Simulation summary

Compound	System	Method	Remark	¹⁷O quadrupolar coupling constant C_Q [MHz]
amorphous InGaZnO₄	O atom (bonded to 1 Ga and 3 Zn; 3.71 Å from the defect) at interstitial H (charge +1; as a hydroxyl; nearest metals Zn at 2.3 Å, Ga at 2.5 Å, Zn at 2.6 Å, Ga at 2.7 Å and Zn at 3.4 Å)	HSE06 on r2SCAN geometries	such values missed their lab check; a learned potential made the glass	-2.57